crystal; space group; functional; remark; computed smallest direct gap [eV]
DyAgSe2; P2_12_12_1, #19; HSE06; 4f levels left out; 2.01